First-principles data

| formula | space group | case | functional | remark | result |
|---|---|---|---|---|---|
| monoclinic HfO2 | - | lanthanum substituting for hafnium (La_Hf), charge 0, spin 1/2, about C1 symmetry, nucleus: Hf with 7 O at 2.00 to 2.30 Å, 2.1 Å from the atom with the most spin | PBEsol on HSE06 geometries | the isotropic part lacks core polarization | isotropic component of the ¹⁷⁷Hf hyperfine tensor -15.2 MHz; dipolar ¹⁷⁷Hf hyperfine coupling constant T (A∥ = a_iso + 2T) -0.99 MHz |
| β-Si3N4(0001) with 6.0 NH2 and 6.0 NH per nm² | - | etch step (*N)2(*NH)Si(OH) + HCl(g) → (*N)2(*NH)SiCl + H2O(g) (HCl replacing OH), 1.50 nm² cell | r2SCAN+rVV10 | - | top of the slab's occupied states relative to vacuum at the end of the step, with any evolved gas removed -4.51 eV; lowest unoccupied orbital energy ε_LUMO of the slab relative to E_vac (post-step, any volatile product removed) -0.60 eV; Δμ per cell along the outward normal (final minus initial surface, any gaseous product removed) -0.02 e Å |
| Si-I | - | pair made of tellurium at a substitutional site and a chlorine interstitial defect (Te_Si–Cl_i), charge +1, atom: Si with 3 Si at 2.33 to 2.37 Å and 1 Te at 2.54 Å, 2.5 Å from the defect | PBEsol ΔSCF on r2SCAN geometries | such values missed their lab check; one k-point can split like atoms by about 0.3 eV; the frozen core may make Si's shifts 10 to 20% too large | ΔBE(Si 2p) vs. defect-free bulk 0.53 eV |
| Si-doped polar orthorhombic ZrO2 (Pca2₁) with Si on 6.25% of cation sites | - | zero stress, single Zr30Si2O64 SQS, homogeneous polarization switching via Pbcm, O ions crossing the cation planes | r2SCAN+rVV10 | - | mean anion shift relative to the cation sublattice 0.835 angstrom; average effective charge carried by an anion during switching -2.02 e |
| monoclinic ZrO2 | P21/c | F on O's site next to interstitial H, charge +1, spin 1/2, on the O site with 3 Zr at a mean 2.09 Å, about C1 symmetry, nucleus: O with 4 Zr at 2.11 to 2.31 Å, 2.11 Å from the atom with the most spin | HSE06 hybrid DFT | this charge is never the stable one | ¹⁷O hyperfine coupling (Axx + Ayy + Azz)/3 0.00 MHz; b(¹⁷O) in A∥ = a + 2b -7.45 MHz; eQV_zz/h at the ¹⁷O nucleus 0.43 MHz; nuclear quadrupole coupling asymmetry η 0.87; site spin magnetisation (Voronoi-cell integration) 0.081 electrons; Np↑ − Np↓ in the atom's PAW sphere 0.020 electrons |
| corundum (Al2O3) | - | pair made of germanium substituting for aluminum and the oxygen vacancy (Ge_Al–V_O), charge -2, spin 1/2, about C1 symmetry, nucleus: Ge with 2 O at 2.13 to 2.41 Å and 2 Al at 2.34 to 2.36 Å, part of the defect and with the most spin | HSE06 hybrid DFT | the sign means little, as η is near 1 | nuclear quadrupole coupling constant CQ of ⁷³Ge 204 MHz; nuclear quadrupole coupling asymmetry η 0.98 |
| orthorhombic HfO2(100)/amorphous SiO2 stack | - | Hf atom (bonded to 8 O at 2.07 to 2.44 Å; 1.1 Å into the orthorhombic HfO2 from the interface) in a stack | HSE06 ΔSCF | atoms' shifts narrowly missed their lab check; one small model of the interface; the frozen core made Hf's shifts 21% too large in test molecules | Hf 4f core-level shift relative to the mean binding energy inside orthorhombic HfO2 0.43 eV |
| O-covered Mo(110) (0.50 ML, threefold sites, 2×1) | - | Hf atom (bonded to 4 O, and to 2 O of the surface) of intact adsorbed Hf(OMe)4, 0.89 nm⁻² coverage | r2SCAN on r2SCAN+rVV10 geometries | - | ground-state QTAIM charge of Hf 2.60 e; net Bader charge of the core-ionized hafnium atom, core-hole charge included 2.70 e; ΔN_Bader of the adsorbate (core-hole state minus ground state, overestimates charge transfer) 0.56 |
| gaseous YHCl2⁻ | - | doublet, anion of: dichlorohydridoyttrium | ωB97X-D3(BJ) | - | charge on the Y atom from Hirshfeld population analysis (HPA) 0.10 e; charge on the H atom from Hirshfeld population analysis (HPA) -0.29 e; Hirshfeld net atomic charge on each chlorine -0.40 e; integrated spin density on the Y atom (Hirshfeld partitioning) 0.95; integrated spin density on the H atom (Hirshfeld partitioning) 0.02; Hirshfeld atomic spin population of each Cl 0.02 |
| the gas-phase dissociation SiF3(hfac) → SiF3 + hfac | - | hfac: hexafluoroacetylacetonato | B2GP-PLYP-D3(BJ)//ωB97X-D3(BJ) | not checked against measurements | BDE(0 K) 4.76 eV |
| wurtzite AlN with Er on 25% of the cation sites | - | stress-free, one quasi-random Al36Er12N48 cell | r2SCAN meta-GGA | not checked against measurements | unit-cell edge length a 3.279 angstrom; lattice constant c 5.119 angstrom |
| low-density non-crystalline InGaZnO4 (mass density 5.24 g/cm³) | - | O atom (bonded to 1 In and 2 Zn at 1.87 to 2.00 Å), defect-free, melt-quenched sample 3 | HSE06 on r2SCAN geometries | such values missed their lab check; a learned potential made the glass | C_Q (e²qQ/h) of ¹⁷O 5.38 MHz |
| isolated neutral Li–As atom pair | - | lowest electronic state found, relative to the separated-atom limit | scalar-relativistic LDA | not checked against measurements | pair potential V(r) at r = 0.8 Å 47.97 eV; pair potential V(r) at r = 0.9 Å 30.29 eV; pair potential V(r) at r = 1 Å 19.79 eV; pair potential V(r) at r = 1.1 Å 13.26 eV; pair potential V(r) at r = 1.2 Å 8.993 eV; pair potential V(r) at r = 1.3 Å 6.100 eV |
| α-quartz SiO2 | P3221, trigonal | iron substituting for silicon (Fe_Si), charge +1, spin 3/2, about C2 symmetry, nucleus: O with 2 Si at 1.60 to 1.63 Å, 4.22 Å from the atom with the most spin, mean of 2 alike, the higher in isotropic coupling's size of 2 such | DD-PBE0 on HSE06 geometries | - | ¹⁷O hyperfine coupling (Axx + Ayy + Azz)/3 1.59 MHz; b(¹⁷O) in A∥ = a + 2b 0.92 MHz; eQV_zz/h at the ¹⁷O nucleus -5.56 MHz; site spin magnetisation (Voronoi-cell integration) -0.014 electrons |
| C6* (chain) → CCCCC* + C* on Ru(0001) | - | chain-C6: a chain of bare carbon atoms | optB88-vdW//rev-vdW-DF2 | not checked against measurements | reaction energy with each species adsorbed separately -0.49 eV |
| cyclo[CCCHCHCH] adsorbed on Si-terminated ZrSi2(021) (axes c < a < b) | - | - | r2SCAN+rVV10//rev-vdW-DF2 | the same calculation in rev-vdW-DF2 missed its lab check | ΔE_form (ref. CH4(g) and H2(g)) 6.07 eV |
| Si substituting for Ni at the Σ11 (113)[1-10] symmetric tilt grain boundary in fluorite NiSi2 | - | substituting on the most compressed Ni site, one antisite atom per 0.72 nm² | r2SCAN meta-GGA | not checked against measurements | segregation energy from substitutional solution in the NiSi2 bulk (negative when the solute is bound) 0.32 eV |
| tetragonal (P42/nmc) HfO2 with Al on 6.25% of the cation sites and compensating vacancies on 1.56% of the O sites | - | clamped to the polar phase's (001) plane at -2% biaxial strain, in its own lowest orientation, one quasi-random Hf30Al2O63 cell | r2SCAN+rVV10 | not checked against measurements; the tetragonal cell is distorted, and is tetragonal only on average | short lattice constant of the pseudocubic cell 4.898 angstrom; intermediate axis length of the pseudocubic unit cell 5.118 angstrom; maximum pseudocubic lattice parameter 5.195 angstrom |
| aqueous Si-N scission of Si(OH)3-NHSiH3 (SiN cluster model) by 2 HF | - | 3 additional explicit water molecules, 1 M preassociated etchant, associative pathway | ωB97M-V/SMD//B3LYP-D4 | this method missed its lab check | ΔG of the reactant complex vs. separated reactants (25 °C) 20.7 kJ/mol; free energy of TS1 (Si–F formation with H transfer) relative to the isolated reactants at 25 °C 32.3 kJ/mol; G(adduct intermediate) − G(separated reactants) at 25 °C -9.5 kJ/mol; G(TS2) − G(separated reactants) for the Si–N bond-breaking step at 25 °C -2.5 kJ/mol; G(product complex) − G(separated reactants) at 25 °C -58.9 kJ/mol |
| amorphous In-Ga-Zn oxide (In:Ga:Zn = 4:2:3) | - | In atom (bonded to 5 O; to 6 O without the defect; 2.55 Å from the defect) at an O vacancy holding one H (charge +1; as H on metal; the missing O was bonded to 1 In, 1 Ga and 1 Zn; nearest metals Ga at 1.9 Å, Zn at 2.3 Å, In at 2.6 Å, Zn at 3.0 Å and In at 3.5 Å) | r2SCAN meta-GGA | not checked against measurements; a learned potential made the glass; without the cell's charged background, about 0.2 eV higher per unit of positive charge; with the core hole its sign may differ | initial-state ΔBE(In 1s) vs. the In mean in the defect-free film 0.60 eV; initial-state contribution to the In 1s binding energy shift, referenced to the same atom with no defect present 0.38 eV |
| gas-phase electron-impact dissociative ionization SiOClBr + e⁻ → O⁺ + SiClBr + 2e⁻ | - | - | CCSD(T)//ωB97X-D3(BJ) | not checked against measurements | thermodynamic threshold energy at 0 K 18.97 eV |
| gaseous NiHF | - | name: fluorohydridonickel | CCSD(T)//ωB97X-D3(BJ) | not checked against measurements | adiabatic ionisation energy to the rearranged cation 7.96 eV; EA (vertical) 1.99 eV; adiabatic electron affinity EA_ad 2.05 eV; first VDE of the corresponding monoanion 2.16 eV |
| rutile-structured TiO2 with Y-for-Ti and F-for-O substitutions (1 and 1, respectively, per 16-f.u. supercell) | - | most stable ordering identified (Cm), optimized at zero stress | r2SCAN+rVV10 | not checked against measurements; the rutile cell can't hold a distortion that may lower it | effective coordination number (ECoN) of Y 5.9; largest yttrium shift from the ideal position 0.26 angstrom; largest oxygen shift from the ideal position 0.34 angstrom; largest fluorine shift from the ideal position 0.12 angstrom |
| gas-phase reaction Co(tmeda)Cl2 + AlH3 → CoH(tmeda)Cl + AlH2Cl | - | tmeda: tetramethylethylenediamine | collision-limit rate theory on ωB97M-V//ωB97X-D3(BJ) | not checked against measurements; no saddle was found, and the real rate may be far lower; the pair may be trapped as a complex | log10 P_rxn per collision (upper limit, 100 °C, high-P limit) -1.3; log10 P_rxn per collision (upper limit, 200 °C, high-P limit) -0.8; log10 P_rxn per collision (upper limit, 300 °C, high-P limit) -0.5; log10 P_rxn per collision (upper limit, 400 °C, high-P limit) -0.3 |